{"compound": "gallium zinc oxide (amorphous, 5 Ga per 1 Zn)", "system": "Zn atom (bonded to 4 O; 3.88 Å from the defect) at an O vacancy holding one H (charge +1; as H on metal; the missing O was bonded to 3 Ga; nearest metals Ga at 1.6 Å, Ga at 1.9 Å, Ga at 2.3 Å, Ga at 3.2 Å and Ga at 3.6 Å)", "method": "DFT (r2SCAN)", "remark": "not checked against measurements; a learned potential made the glass; includes a lasting rearrangement of the glass; without the cell's charged background, about 0.2 eV higher per unit of positive charge; with the core hole its sign may differ", "initial-state Zn 1s binding energy relative to the average for zinc in the defect-free film [eV]": -0.28, "initial-state zinc 1s core-electron binding energy minus that of the same atom without the defect [eV]": -0.66}
{"compound": "TaOFCl monolayer, NbOI2 structure type, alternately Cl- and F-bridged, dimerized across Cl", "system": "nonpolar reference, fully relaxed", "method": "DFT-PBEsol", "remark": "not checked against measurements; it has no polar well", "total energy minus that of the polar form [meV per 8-atom cell]": 0.0}
{"compound": "Ta(110) with 0.8 Br per nm² on its terrace", "system": "etch step *TaBr3 + *Br → TaBr4(g) (the Ta is an adatom, and takes Br from the terrace), 1.23 nm² cell", "method": "r2SCAN+rVV10", "remark": "not checked against measurements", "E_rxn to the adsorbed product (lowest-energy configuration found) [eV]": 0.51}
{"compound": "Cu", "space_group": "Fm-3m", "system": "substitutional Fe on the Cu site at the maximum of the generalized stacking fault energy (GSFE) curve for 1/2[1-10] slip on the (110) plane", "method": "RPBE on r2SCAN geometries", "remark": "not checked against measurements", "segregation energy at the site closest to the fault plane (negative = bound) [eV]": 0.047}
{"compound": "amorphous phase of In-Ga-Zn-O with 2:3:1 cation stoichiometry", "system": "O atom (neighbours Ga at 1.86 Å (which has 4 O), In at 2.13 Å (5 O), In at 2.14 Å (6 O); 3.25 Å from the defect) at an O vacancy (charge +2; the missing O was bonded to 2 In and 1 Ga; nearest metals In at 2.1 Å, In at 2.4 Å, Ga at 2.8 Å, Ga at 3.1 Å and Zn at 3.3 Å)", "method": "HSE06 on r2SCAN geometries", "remark": "such values missed their lab check; a learned potential made the glass; includes a lasting rearrangement of the glass", "oxygen-17 quadrupolar coupling C_Q [MHz]": 5.41, "quadrupole asymmetry parameter η": 0.75}
{"compound": "amorphous In-Ga-Zn oxide (In:Ga:Zn = 2:1:3)", "system": "Zn atom (bonded to 3 O and 1 H; to 4 O without the defect; 1.68 Å from the defect) at an O vacancy holding one H (charge -1; as H on metal; the missing O was bonded to 1 In and 3 Zn; nearest metals In at 1.6 Å, Zn at 2.0 Å, Zn at 2.0 Å, Zn at 2.2 Å and Zn at 3.1 Å)", "method": "DFT (r2SCAN)", "remark": "such values missed their lab check; a learned potential made the glass; it may ionize in a larger cell; metals trap two of the electrons, and in HSE06 such forms are almost never as stable as charge +1", "electric quadrupole interaction constant C_Q(⁶⁷Zn) [MHz]": 30.5, "quadrupole asymmetry parameter η": 0.21}
{"compound": "CF2 adsorbed on 4H-SiC(000-1), with one H on each top C atom", "system": "coverage 1.02 per nm², intact", "method": "rev-vdW-DF2//r2SCAN+rVV10", "remark": "not checked against measurements; at best metastable, as a reacted form is lower in r2SCAN+rVV10", "adsorption energy (negative if bound) [eV]": -0.14}
{"compound": "adsorbate-free Re(0001) surface", "system": "ordered monolayer of the phosphonic acid C4H11O3P (R-PO(OH)2 → RPO3H* + ½ H2, R = butyl), coverage 3.81 molecules nm⁻², 1 per surface cell", "method": "r2SCAN+rVV10 on rev-vdW-DF2 geometries", "remark": "not checked against measurements", "ΔE_rxn per molecule (vs uncoated surface + gas, negative if favourable) [eV]": -2.75, "bare-substrate work function [eV]": 5.18}